Simulation summary

crystal, system, method, remark, result
elementary step CH2CCH(CH2)O* + O* → CH2CH(O)CCH* + OH* on Ir(100), -, harmonic transition-state theory on RPBE//rev-vdW-DF2, -, "common logarithm of the rate constant of the forward reaction in s⁻¹ per site, at 200 °C and unit coverages 4.6; common logarithm of the rate constant of the forward reaction in s⁻¹ per site, at 300 °C and unit coverages 6.0; common logarithm of the rate constant of the forward reaction in s⁻¹ per site, at 400 °C and unit coverages 7.0; common logarithm of the rate constant of the back reaction in s⁻¹ per site, at 300 °C and unit coverages 4.0"
CH3O* → HCHO* + H* on Hf/N-terminated HfN(100), -, harmonic transition-state theory on optB88-vdW//rev-vdW-DF2, the same calculation in rev-vdW-DF2 missed its lab check on barriers, "log10 of the forward rate coefficient in s⁻¹ at 200 °C -1.2; log10 of the forward rate coefficient in s⁻¹ at 300 °C 1.1; log10 of the forward rate coefficient in s⁻¹ at 400 °C 2.7; common logarithm of the rate constant of the back reaction in s⁻¹ per site, at 300 °C and unit coverages 3.0"
"SiClOCH3* → CH3O* + SiCl* on HfSi(210) (Si-term., b < c < a)", -, harmonic transition-state theory on RPBE//rev-vdW-DF2, -, "log10 of the forward rate coefficient in s⁻¹ at 200 °C 10.3; log10 of the forward rate coefficient in s⁻¹ at 300 °C 10.8; log10 of the forward rate coefficient in s⁻¹ at 400 °C 11.2; common logarithm of the rate constant of the back reaction in s⁻¹ per site, at 300 °C and unit coverages 7.7"
the reaction SiH3N(CH3)2* → SiH2N(CH3)2* + H* on Ni/Si-terminated NiSi(111) precovered with 1.9 Me-amd per nm², "1.54 nm² cell, Me-amd: N,N'-dimethylacetamidinate", harmonic transition-state theory on r2SCAN+rVV10//rev-vdW-DF2, "the same calculation in rev-vdW-DF2 missed its lab check on clean surfaces' barriers; the layer rearranges into a higher form than its reference, and a lower one may exist; an adsorbed state may be short-lived; the search may have missed a lower arrangement of the layer; may be too fast, as any rise to the separated fragments isn't counted", log10 of the forward rate coefficient in s⁻¹ at 200 °C 9.6; log10 of the forward rate coefficient in s⁻¹ at 300 °C 10.2; log10 of the forward rate coefficient in s⁻¹ at 400 °C 10.7
reaction OH* → H* + O* on Si-terminated IrSi(011) (axes b < a < c) precovered with 15.3 Si per nm², 1.57 nm² of surface per periodic cell, harmonic transition-state theory on RPBE//rev-vdW-DF2, "the barrier may be too high, as the path starts above the reactants' lowest state; the surface itself rearranges; the layer is metastable", log10 of the forward rate coefficient in s⁻¹ at 200 °C 1.0; log10 of the forward rate coefficient in s⁻¹ at 300 °C 2.9; log10 of the forward rate coefficient in s⁻¹ at 400 °C 4.3
elementary step Co(CO)4* → Co(CO)3* + CO* on CoAl(110) (Al/Co termination) precovered with 4.4 H per nm², 0.91 nm² of surface per periodic cell, harmonic transition-state theory on RPBE//rev-vdW-DF2, "it may split as it lands; may be too fast, as any rise to the separated fragments isn't counted", log10 of the forward rate coefficient in s⁻¹ at 200 °C 12.4; log10 of the forward rate coefficient in s⁻¹ at 300 °C 12.5; log10 of the forward rate coefficient in s⁻¹ at 400 °C 12.5
formation of Mo(NH3)P(PF3)* and PF3* from Mo(NH3)P(PF3)2* on the Mo/N-terminated (001) facet of β-phase Mo2N, -, harmonic transition-state theory on r2SCAN+rVV10//rev-vdW-DF2, "the same calculation in rev-vdW-DF2 missed its lab check on barriers; only an estimate, as no saddle converged", "log10 of the forward rate coefficient in s⁻¹ at 200 °C 0.7; log10 of the forward rate coefficient in s⁻¹ at 300 °C 2.9; log10 of the forward rate coefficient in s⁻¹ at 400 °C 4.4; common logarithm of the rate constant of the back reaction in s⁻¹ per site, at 300 °C and unit coverages 4.0"
the reaction RhCp(CO)2* → Rh(CO)2* + (Cp)* on Rh(211) precovered with 7.9 NH per nm², 1.78 nm² cell, harmonic transition-state theory on rev-vdW-DF2, "this method missed its lab check on clean surfaces' barriers; an adsorbate's ring lies on the surface, and has nearly left its metal; may be too fast, as any rise to the separated fragments isn't counted", log10 of the forward rate coefficient in s⁻¹ at 200 °C 1.8; log10 of the forward rate coefficient in s⁻¹ at 300 °C 3.7; log10 of the forward rate coefficient in s⁻¹ at 400 °C 5.1
reaction Me-amd* + O* → CH3NC(CH3)NCH2* + OH* on the (0001) facet of cobalt, "Me-amd: N,N'-dimethylacetamidinate", harmonic transition-state theory on RPBE//rev-vdW-DF2, -, "common logarithm of the rate constant of the forward reaction in s⁻¹ per site, at 200 °C and unit coverages 0.5; common logarithm of the rate constant of the forward reaction in s⁻¹ per site, at 300 °C and unit coverages 2.7; common logarithm of the rate constant of the forward reaction in s⁻¹ per site, at 400 °C and unit coverages 4.3; common logarithm of the rate constant of the back reaction in s⁻¹ per site, at 300 °C and unit coverages 4.7"
reaction Ru(Me-amd)2(CO)2* → Ru(Me-amd)2(CO)* + CO* on Ru(0001) precovered with 5.0 O per nm², "1.59 nm² cell, Me-amd: N,N'-dimethylacetamidinate", harmonic transition-state theory on RPBE//rev-vdW-DF2, "may be too fast, as any rise to the separated fragments isn't counted; the reactant is unbound in this method, so this means little", log10 of the forward rate coefficient in s⁻¹ at 200 °C 8.4; log10 of the forward rate coefficient in s⁻¹ at 300 °C 9.3; log10 of the forward rate coefficient in s⁻¹ at 400 °C 9.9
reaction MoO2(acac)2* → MoO2(CH3C(O)CHC(CH2)O)(acac)* + H* on Mo(321), acac: acetylacetonate, harmonic transition-state theory on optB88-vdW//rev-vdW-DF2, "the same calculation in rev-vdW-DF2 missed its lab check on barriers; the barrier may be far too high, as the path may not begin at the reactant's lowest pose", log10 of the forward rate coefficient in s⁻¹ at 200 °C 7.3; log10 of the forward rate coefficient in s⁻¹ at 300 °C 8.4; log10 of the forward rate coefficient in s⁻¹ at 400 °C 9.1
"CH3CH(CH3)NC(CH2)NC(CH2)CH3* → CH3C(CH2)NC(CH2)NC(CH3)CH3* + H* on η2-CuAl(001) (Al/Cu-terminated, axis convention b < c < a)", -, harmonic transition-state theory on optB88-vdW//rev-vdW-DF2, the same calculation in rev-vdW-DF2 missed its lab check on barriers, "log10 of the forward rate coefficient in s⁻¹ at 200 °C 0.7; log10 of the forward rate coefficient in s⁻¹ at 300 °C 2.9; log10 of the forward rate coefficient in s⁻¹ at 400 °C 4.4; common logarithm of the rate constant of the back reaction in s⁻¹ per site, at 300 °C and unit coverages 7.0"
CH3CHOH* dissociation to CH2CHOH* + H* at the (111) surface of platinum, -, harmonic transition-state theory on optB88-vdW//rev-vdW-DF2, the same calculation in rev-vdW-DF2 missed its lab check on barriers, "log10 of the forward rate coefficient in s⁻¹ at 200 °C 4.6; log10 of the forward rate coefficient in s⁻¹ at 300 °C 6.0; log10 of the forward rate coefficient in s⁻¹ at 400 °C 7.0; common logarithm of the rate constant of the back reaction in s⁻¹ per site, at 300 °C and unit coverages 5.0"
Ti(CH3)2* → Ti(CH2)(CH3)* + H* on Si/Ti-terminated Ti5Si3(0001), -, harmonic transition-state theory on r2SCAN+rVV10//rev-vdW-DF2, "the same calculation in rev-vdW-DF2 missed its lab check on barriers; run without spin, with rev-vdW-DF2's change with spin added; the program warned about an electronic state", "log10 of the forward rate coefficient in s⁻¹ at 200 °C 6.6; log10 of the forward rate coefficient in s⁻¹ at 300 °C 7.7; log10 of the forward rate coefficient in s⁻¹ at 400 °C 8.5; common logarithm of the rate constant of the back reaction in s⁻¹ per site, at 300 °C and unit coverages -0.9"
the reaction Ni(CH2CHCH2)2* → Ni(CH2CHCH2)* + CH2CHCH2* on Ni-terminated δ-Ni2Si(100) (axes b < a < c) precovered with 4.8 I per nm², 1.05 nm² cell, harmonic transition-state theory on RPBE//rev-vdW-DF2, "close to its periodic image, so may depend on the cell's size; the layer rearranges into a higher form than its reference, and a lower one may exist; may be too fast, as any rise to the separated fragments isn't counted; the reactant is unbound in this method, so this means little", log10 of the forward rate coefficient in s⁻¹ at 200 °C 4.1; log10 of the forward rate coefficient in s⁻¹ at 300 °C 5.4; log10 of the forward rate coefficient in s⁻¹ at 400 °C 6.4
reaction Ru(tmm)(CO)3* → Ru(CH2C(CH)CH2)(CO)3* + H* on Al-terminated RuAl(100) precovered with 16.1 H per nm², "1.61 nm² cell, tmm: trimethylenemethane", harmonic transition-state theory on rev-vdW-DF2, "this method missed its lab check on clean surfaces' barriers; may be too fast, as any rise to the separated fragments isn't counted", log10 of the forward rate coefficient in s⁻¹ at 200 °C 1.5; log10 of the forward rate coefficient in s⁻¹ at 300 °C 3.6; log10 of the forward rate coefficient in s⁻¹ at 400 °C 5.1
reaction Al(CH3CH(CH2)CH3)(MeCp)* → Al(MeCp)* + CH3CH(CH2)CH3* on Al-terminated D023-ZrAl3(110), -, harmonic transition-state theory on RPBE//rev-vdW-DF2, the saddle has no imaginary mode on a rigid slab, "log10 of the forward rate coefficient in s⁻¹ at 200 °C 9.5; log10 of the forward rate coefficient in s⁻¹ at 300 °C 9.9; log10 of the forward rate coefficient in s⁻¹ at 400 °C 10.2; common logarithm of the rate constant of the back reaction in s⁻¹ per site, at 300 °C and unit coverages 5.9"
"TiCl* → Ti* + Cl* elementary step on the (110) facet of Al3Ti (Al termination, 10.7 C/nm² precoverage)", 1.4 nm² of surface per periodic cell, harmonic transition-state theory on rev-vdW-DF2, this method missed its lab check on clean surfaces' barriers; the surface itself rearranges; an adsorbed state may be short-lived; the layer has a lower arrangement that the search missed; may include a further rebuilding of the surface, log10 of the forward rate coefficient in s⁻¹ at 200 °C 9.4; log10 of the forward rate coefficient in s⁻¹ at 300 °C 9.9; log10 of the forward rate coefficient in s⁻¹ at 400 °C 10.3
reaction MoF5* + Si* → MoF4* + SiF* on Si-terminated tetragonal MoSi2(112) precovered with 16.9 Si per nm², 1.24 nm² of surface per periodic cell, harmonic transition-state theory on RPBE//rev-vdW-DF2, "the surface itself rearranges; the layer rearranges into a lower form than its reference; an adsorbed state may be short-lived; a ligand has nearly left the adsorbed molecule; the layer has a lower arrangement that the search missed; may be too fast, as any rise to the separated fragments isn't counted", "common logarithm of the rate constant of the forward reaction in s⁻¹ per site, at 200 °C and unit coverages 6.3; common logarithm of the rate constant of the forward reaction in s⁻¹ per site, at 300 °C and unit coverages 7.3; common logarithm of the rate constant of the forward reaction in s⁻¹ per site, at 400 °C and unit coverages 8.1"
reaction SiCl4* → SiCl3* + Cl* on Si-terminated MnP-type RhSi(011) (axes b < a < c) precovered with 20.2 Rh per nm², 1.58 nm² of surface per periodic cell, harmonic transition-state theory on RPBE//rev-vdW-DF2, "the saddle is mainly another motion than the bond's breaking; may be too fast, as any rise to the separated fragments isn't counted; the reactant is unbound in this method, so this means little", log10 of the forward rate coefficient in s⁻¹ at 200 °C 8.5; log10 of the forward rate coefficient in s⁻¹ at 300 °C 9.2; log10 of the forward rate coefficient in s⁻¹ at 400 °C 9.7
reaction TiCpCl3* → TiCpCl2* + Cl* on Si-terminated C54-TiSi2(111) precovered with 8.8 Cl per nm², 1.36 nm² of surface per periodic cell, harmonic transition-state theory on RPBE//rev-vdW-DF2, "the surface itself rearranges; the layer rearranges into a lower form than its reference; the layer has a lower arrangement that the search missed; counts from the reactant's rearranged layer; the top may be too high, as its layer is in a higher form than the reactant's; the search may have missed a lower arrangement of the layer; may include a further rebuilding of the surface; no saddle, and the path may rise further; may be too fast, as any rise to the separated fragments isn't counted; the reactant is unbound in this method, so this means little", log10 of the forward rate coefficient in s⁻¹ at 200 °C -21.1; log10 of the forward rate coefficient in s⁻¹ at 300 °C -15.4; log10 of the forward rate coefficient in s⁻¹ at 400 °C -11.5
H loss from adsorbed AlH(CH3)2 to give Al(CH3)2* and H* on the Al/Sc termination of Al3Sc(111) after preadsorption of 8.6 CH3/nm², 1.16 nm² of surface per periodic cell, harmonic transition-state theory on r2SCAN+rVV10//rev-vdW-DF2, the same calculation in rev-vdW-DF2 missed its lab check on clean surfaces' barriers, "log10 of the forward rate coefficient in s⁻¹ at 200 °C 2.8; log10 of the forward rate coefficient in s⁻¹ at 300 °C 4.3; log10 of the forward rate coefficient in s⁻¹ at 400 °C 5.4; common logarithm of the rate constant of the back reaction in s⁻¹ per site, at 300 °C and unit coverages 5.0; log10(reaction probability per collision from the gas) at 300 °C, site blocking by the layer ignored -7.7"
the reaction Si2H6* → SiH3SiH2* + H* on Si-terminated NiSi2(111) precovered with 5.2 CH2CHCH2 per nm², 1.15 nm² cell, harmonic transition-state theory on optB88-vdW//rev-vdW-DF2, the same calculation in rev-vdW-DF2 missed its lab check on clean surfaces' barriers; the surface itself rearranges; the layer rearranges into a lower form than its reference; the layer has a lower arrangement that the search missed; counts from the reactant's rearranged layer; the search may have missed a lower arrangement of the layer, log10 of the forward rate coefficient in s⁻¹ at 200 °C -4.4; log10 of the forward rate coefficient in s⁻¹ at 300 °C -1.4; log10 of the forward rate coefficient in s⁻¹ at 400 °C 0.7
the reaction TaBr5* → TaBr4* + Br* on Si-terminated TaSi2(10-12) precovered with 13.8 H per nm², 1.53 nm² cell, harmonic transition-state theory on optB88-vdW//rev-vdW-DF2, "the same calculation in rev-vdW-DF2 missed its lab check on clean surfaces' barriers; it may split as it lands; may be too fast, as any rise to the separated fragments isn't counted", log10 of the forward rate coefficient in s⁻¹ at 200 °C 4.8; log10 of the forward rate coefficient in s⁻¹ at 300 °C 6.1; log10 of the forward rate coefficient in s⁻¹ at 400 °C 7.0
SiCl2F* → SiCl2* + F* on Co/Si-terminated CoSi2(110), -, harmonic transition-state theory on r2SCAN+rVV10//rev-vdW-DF2, the same calculation in rev-vdW-DF2 missed its lab check on barriers, "log10 of the forward rate coefficient in s⁻¹ at 200 °C 7.7; log10 of the forward rate coefficient in s⁻¹ at 300 °C 8.6; log10 of the forward rate coefficient in s⁻¹ at 400 °C 9.2; common logarithm of the rate constant of the back reaction in s⁻¹ per site, at 300 °C and unit coverages 10.8"
"SiH3Cl* dissociation to SiH3* + Cl* on the Co/Si termination of CoSi(100), Cl-precovered at 8.5 nm⁻²", 1.17 nm² of surface per periodic cell, harmonic transition-state theory on rev-vdW-DF2, "this method missed its lab check on clean surfaces' barriers; the surface itself rearranges; an adsorbed state may be short-lived; the saddle has no imaginary mode on a rigid slab; the layer rearranges into a higher form than its reference, and a lower one may exist", log10 of the forward rate coefficient in s⁻¹ at 200 °C -24.4; log10 of the forward rate coefficient in s⁻¹ at 300 °C -18.4; log10 of the forward rate coefficient in s⁻¹ at 400 °C -14.2
"elementary step SiHCl3(ads) → SiCl3(ads) + H(ads) on CsCl-structured RuSi(110) terminated by both Ru and Si, at Ru precoverage of 16.5 nm⁻²", 0.97 nm² of surface per periodic cell, harmonic transition-state theory on optB88-vdW//rev-vdW-DF2, "the same calculation in rev-vdW-DF2 missed its lab check on clean surfaces' barriers; the program warned about an electronic state; an adsorbed state may be short-lived; it may split as it lands; the saddle is mainly another motion than the bond's breaking; may be too fast, as any rise to the separated fragments isn't counted", log10 of the forward rate coefficient in s⁻¹ at 200 °C 11.1; log10 of the forward rate coefficient in s⁻¹ at 300 °C 11.4; log10 of the forward rate coefficient in s⁻¹ at 400 °C 11.5
reaction Ni(EtCp)* → Ni* + (EtCp)* on Al-terminated Ni2Al3(10-11), -, harmonic transition-state theory on optB88-vdW//rev-vdW-DF2, the same calculation in rev-vdW-DF2 missed its lab check on barriers; the surface itself rearranges; DFT didn't follow the whole path, log10 of the forward rate coefficient in s⁻¹ at 200 °C -5.2; log10 of the forward rate coefficient in s⁻¹ at 300 °C -2.2; log10 of the forward rate coefficient in s⁻¹ at 400 °C 0.0
CCC* dissociation into C2* and C* on Ni(111), -, harmonic transition-state theory on r2SCAN+rVV10//rev-vdW-DF2, the same calculation in rev-vdW-DF2 missed its lab check on barriers; the surface itself rearranges, log10 of the forward rate coefficient in s⁻¹ at 200 °C -3.4; log10 of the forward rate coefficient in s⁻¹ at 300 °C -0.5; log10 of the forward rate coefficient in s⁻¹ at 400 °C 1.4
SiH3CH3(a) → SiH2CH3(a) + H(a) on Si-terminated Mo3Si(110) predosed to a coverage of 17.7 F atoms/nm², 1.35 nm² of surface per periodic cell, harmonic transition-state theory on optB88-vdW//rev-vdW-DF2, "the same calculation in rev-vdW-DF2 missed its lab check on clean surfaces' barriers; the surface itself rearranges; the layer rearranges into a higher form than its reference, and a lower one may exist", "log10 of the forward rate coefficient in s⁻¹ at 200 °C -16.6; log10 of the forward rate coefficient in s⁻¹ at 300 °C -11.8; log10 of the forward rate coefficient in s⁻¹ at 400 °C -8.4; log10(reaction probability per collision from the gas) at 300 °C, site blocking by the layer ignored -23.5"
the reaction Al(CH3)3* → Al(CH3)2* + CH3* on Al/Ni-terminated NiAl(110) precovered with 1.2 iPr-dad per nm², "1.64 nm² cell, iPr-dad: 1,4-diisopropyl-1,4-diazabutadiene", harmonic transition-state theory on rev-vdW-DF2, this method missed its lab check on clean surfaces' barriers, "log10 of the forward rate coefficient in s⁻¹ at 200 °C 10.8; log10 of the forward rate coefficient in s⁻¹ at 300 °C 11.1; log10 of the forward rate coefficient in s⁻¹ at 400 °C 11.3; common logarithm of the rate constant of the back reaction in s⁻¹ per site, at 300 °C and unit coverages 10.1; log10(reaction probability per collision from the gas) at 300 °C, site blocking by the layer ignored 0.0"
surface reaction Cu(hfac)(cod)* -> Cu(cyclo[CH2CH2CHCHCH2CHCHCH])(hfac)* + H* over the Al-terminated (001) surface of θ-phase CuAl2 precovered with 3.8 C2H5 per nm², "1.83 nm² cell, cod: 1,5-cyclooctadiene, hfac: hexafluoroacetylacetonate", harmonic transition-state theory on r2SCAN+rVV10//rev-vdW-DF2, "the same calculation in rev-vdW-DF2 missed its lab check on clean surfaces' barriers; the layer rearranges into a higher form than its reference, and a lower one may exist; an adsorbed state may be short-lived; it may split as it lands; the surface itself rearranges; may be too fast, as any rise to the separated fragments isn't counted", log10 of the forward rate coefficient in s⁻¹ at 200 °C -3.9; log10 of the forward rate coefficient in s⁻¹ at 300 °C -0.9; log10 of the forward rate coefficient in s⁻¹ at 400 °C 1.2